LDA run on SrO2 [Cmcm], In_Sr center, 1 out of 12 finished: net spin magnetisation per cell = 1 Bohr magnetons, max. atomic spin moment m_s = 0.213 Bohr magnetons
r2SCAN+SOC run on AuCu2InSn4 [P-3m1] (remark: doubtful: it includes the strain energy of another functional's geometry) finished: ΔH_f = 0.00 eV per atom
MGGAC run on Mo4Mn5CrFe2 [C2/m] finished: calculated bandgap = 0.00 eV
PBEsol run on CaAuAs [P31m], Ge_As center (next to 3 Au and 6 Ca), 1 out of 9 finished: density of states within about 0.4 eV of the Fermi energy = 0.216 states/eV per atom
mBEEF run on KCu2NbSe4 [Pm], Ni_Cu center (site 2 of 2), 1 out of 8 (remark: doubtful: it includes the strain energy of another functional's geometry) finished: substitutional energy = 0.23 eV
HSE06 run on Pt2Ni3Cu5 [P-6m2], Au_Pt center, with 25% gold (remark: doubtful: the cells may be in different spin or electronic states, so their differences needn't come from the stated change) finished: density of states within about 0.4 eV of the Fermi energy = 0.237 states/eV per atom, net spin magnetisation per cell = 6.529 Bohr magnetons
HISS run on AcFBrI, 2D form finished: calculated widest gap in the density of states around E_F = 5.069 eV, calculated HOMO-LUMO energy gap ΔE_HL = 5.069 eV
r²SCAN run on InGa3PAs3 [R3m], (11-20)-oriented surface, t_film = 6.1 Å finished: E_vac − E_VBM = 5.31 eV
HSE06 run on NaH2S2O4 [C2], Se_O center (site 3 of 4), with 12.5% selenium finished: unit-cell parameter a = 16.41 angstrom, b = 6.677 angstrom, cell length c = 5.845 angstrom, ⟨d_NN⟩ at the dopant site = 2.104 angstrom, ΔV/V (per-atom volumes) = 15.31 %
OFR2 run on Sc4AuGa3 [P4/mmm], neutral Sc-on-Ga antisite (site 1 of 2), 32-atom cell, from the pure elements (remark: doubtful: it includes the strain energy of another functional's geometry) finished: ΔE_f = 1.05 eV
PBEsol run on BaSi2 [P6/mmm], neutral Zn_i center, Ba-rich limit, 36-atom supercell finished: ΔE_f = 2.43 eV
GAM run on CaMo2O4 [Imma], substitutional vanadium impurity at the Mo site, 1 out of 8 finished: net spin magnetisation per cell = 0.925 Bohr magnetons, max. atomic spin moment m_s = 2.179 Bohr magnetons
PBEsol+DMFT run on Sr3CuPtO6 [C2/c], Cr_Pt center, 1 out of 4 (remark: not the ground state) finished: maximum long-time d-shell magnetic moment in the paramagnetic phase = 2.805 Bohr magnetons, instantaneous d-shell moment (maximum over sites) = 3.020 Bohr magnetons
PBEsol run on TiTa2Fe3 [P4/mmm], Cu substituting for Fe (14-fold site), 1 in 12 finished: substitutional energy = 0.91 eV
SOGGA run on Ca5ZnO6 [C2/m], Bi_Zn center, 1 out of 4 (remark: doubtful: it includes the strain energy of another functional's geometry) finished: substitutional energy = 2.38 eV
r²SCAN run on Sr2Mg5Ag5 [Pmmm] finished: ΔH_f = -0.21 eV per atom